DFT results

RPBE//rev-vdW-DF2 run on reaction MoCp(CO)2(NO)* → Mo(CO)2(NO)* + (Cp)* on Mo(321) precovered with 10.8 H per nm², lateral cell area: 1.67 nm² (remark: the barrier may be far too high, as the path may not begin at the reactant's lowest pose; only an estimate, as no saddle converged) finished: energy of the activated complex relative to the reactant in the gas phase = 1.20 eV
optB88-vdW//rev-vdW-DF2 run on the reaction Rh(EtCp)(cod)* → Rh(cyclo[CH2CH2CHCHCH2CHCHCH])(EtCp)* + H* on Rh(211) precovered with 7.9 NH per nm², 1.78 nm² cell, cod: 1,5-cyclooctadiene (remark: the same calculation in rev-vdW-DF2 missed its lab check on clean surfaces' barriers; any barrier to entering the layer is left out) finished: energy of the activated complex relative to the reactant in the gas phase = -0.07 eV
r²SCAN+rVV10//rev-vdW-DF2 run on conversion of adsorbed Ru(acac)2(CO)2 into adsorbed Ru(CH3C(O)CHC(CH2)O)(acac)(CO)2 plus adsorbed H on Ru(0001) covered beforehand with 7.5 O per nm², 1.59 nm² cell, acac: acetylacetonate (remark: the same calculation in rev-vdW-DF2 missed its lab check on clean surfaces' barriers; any barrier to entering the layer is left out) finished: energy of the activated complex relative to the reactant in the gas phase = -2.57 eV
RPBE//rev-vdW-DF2 run on (CH3)2NNH2(ads) → CH3N(CH2)NH2(ads) + H(ads) on acetylacetonate-covered Ir(111) (3.1 ligands/nm²), 1.61 nm² cell, acac: acetylacetonate (remark: the layer has a lower arrangement that the search missed; the layer rearranges into a higher form than its reference, and a lower one may exist; the search may have missed a lower arrangement of the layer) finished: energy of the activated complex relative to the reactant in the gas phase = 2.57 eV